slab model of the monoclinic HfO2 (-111) surface (P21/c, free-standing, 5 cation layers), with 4 H2O taken up on each face per 44 Å² cell | r2SCAN+rVV10 (remark: the same calculation in HSE06 missed its lab check; some molecules are loosely bound and turn easily; sensitive to the arrangement of H; the k-mesh can miss a band edge) | bulk-based ionization potential (IP) of the surface with higher E_vac 5.48 eV | bulk-referenced ionization potential on the side with the lower vacuum level 5.42 eV